Simulation summary

PBE0 gives Ca5MgTe4S2 (space group C2/m) (remark: doubtful: it includes the strain energy of another functional's geometry) an energy relative to the composition-weighted average of Ca₅MgS₆ and Ca₅MgTe₆ in their C2/m forms of 50.59 meV per atom.
SevenNet-0 (machine-learned potential) predicts that a (101̄0) slab of hexagonal Laves phase NbCr₂ (8.4 Å thick layer) has a surface energy γ of 2.9 J m-2.
PBEsol predicts that a (010) slab of monoclinic LaMoO₄ (space group C2/c) (17.2 Å thick layer) has a surface energy γ of 0.9 J m-2.
HSE06+D3 gives a neutral vacant Se site (next to 3 Mo) in hexagonal ordered W₀.₂₅Mo₀.₇₅SSe (space group P6̄m2) (cell size N_atoms = 36) a calculated largest energy gap near the Fermi level of 0.715 eV and a calculated HOMO-LUMO gap of 0.715 eV.
MS-B86bl gives the (010) surface of Au3In2Sn (space group P21/m) (7.7 Å film) (remark: doubtful: it includes the strain energy of another functional's geometry) a surface energy γ of 0.5 J m-2.
LDA predicts that K3BAs2 (space group C2/c) has a calculated band gap of 1.1 eV.
HSE12s+SOC gives a (110) slab of fluorite-type PtSn₂ (6.8 Å thick layer) a work function of 4.5 eV.
vdW-DF-cx gives a neutral Nb vacancy in 2H-NbTe2 (space group P63/mmc) (24-atom cell) an average DOS within approximately ±0.4 eV of the Fermi level of 0.661 states/eV per atom.
PBEsol predicts that a (101̄0) slab of hexagonal ZrTa₂ (space group P6₃/mmc) (14.4 Å thick layer) has a work function of 3.9 eV.
Hartree-Fock gives monoclinic Pb₂CN₂BrCl (space group Cm) a calculated band gap of 8.8 eV.
r2SCAN gives the (10-11) surface of Ir2Cu3 (space group R-3m) (6.9 Å film) an average DOS within approximately ±0.2 eV of the Fermi level of 0.662 states/eV per atom.
LDA predicts that a sheet of AgBrCl has a work function of 6.6 eV.